{"formula": "Si: silicon with 2 N and 1 H added, in charge state +1, structure 4fda42", "xc": "PBEsol", "energy relative to the starting structure [eV]": 0.86}
{"formula": "GaN: GaN with 2 N and 2 H added, in charge state +2, structure 105f0e", "xc": "PBEsol", "energy relative to the starting structure [eV]": -0.10}
{"formula": "MgO: MgO with 1 C, 1 O and 3 H added, and 1 Mg removed, in charge state +1, structure f93c24", "xc": "PBEsol", "energy relative to the starting structure [eV]": -0.07}
{"formula": "HfO2: monoclinic HfO2 with 1 Al and 1 N added, and 1 Hf and 2 O removed, in charge state −2, structure 9db494", "xc": "PBEsol", "energy relative to the starting structure [eV]": -0.30}
{"formula": "SiC: 4H-SiC with 4 C and 1 H added, structure 4216fd", "xc": "PBEsol", "energy relative to the starting structure [eV]": -0.28}
{"formula": "SiO2: α-quartz with 1 Ge and 3 O added, and 1 Si removed, structure a0bb23", "xc": "PBEsol", "energy relative to the starting structure [eV]": -2.11}
{"formula": "MoS2: monolayer MoS2 with 4 O added, structure 079e97", "xc": "PBEsol", "energy relative to the starting structure [eV]": -5.87}
{"formula": "MoSe2: monolayer MoSe2 with 1 Mo, 1 Ti and 1 H added, structure c1be81", "xc": "PBEsol", "energy relative to the starting structure [eV]": -2.18}
{"formula": "BN: monolayer hexagonal BN with 3 C and 1 O added, and 3 B removed, structure 2b4d71", "xc": "PBEsol", "energy relative to the starting structure [eV]": -4.53}
{"formula": "Cu: the Cu(111) surface with 2 C and 3 O added, structure 0f4217", "xc": "r²SCAN", "energy relative to the starting structure [eV]": -0.81}
{"formula": "Al2O3: α-Al2O3 with 1 Cl and 1 N added, and 3 O removed, structure 4f1c10", "xc": "PBEsol", "energy relative to the starting structure [eV]": -0.07}
{"formula": "ZrO2: monoclinic ZrO2 with 2 Al and 1 O added, and 2 Zr removed, in charge state −1, structure 8e8def", "xc": "PBEsol", "energy relative to the starting structure [eV]": 0.01}
{"formula": "GaAs: GaAs with 3 As removed, in charge state −1, structure c16559", "xc": "PBEsol", "energy relative to the starting structure [eV]": -0.35}
{"formula": "TiN: the TiN(001) surface with 1 N, 1 Si and 1 Ti added, structure e4c61a", "xc": "PBEsol", "energy relative to the starting structure [eV]": -3.60}